Simulation summary

4H-silicon carbide, complex formed by a gallium-for-silicon substitution and a scandium-for-silicon substitution, 4H phase, S = 1/2 center at the Si h site and Si k site, net charge -1 e, local symmetry close to Cs by PBEsol on HSE06 geometries → net spin on all the C atoms 0.84 electrons, net spin on all the Ga atoms 0.01 electrons, net spin on all the Sc atoms 0.10 electrons, net spin on all the Si atoms 0.05 electrons